First-principles data

* C2H4* → CH2CH* + H* on Ru(10-15): r2SCAN+rVV10//rev-vdW-DF2 (remark: not checked against measurements) reaction energy with each species adsorbed separately -0.17 eV
* SiF* → F* + Si* on Ir(211): optB88-vdW//rev-vdW-DF2 (remark: not checked against measurements) reaction energy with each species adsorbed separately 1.22 eV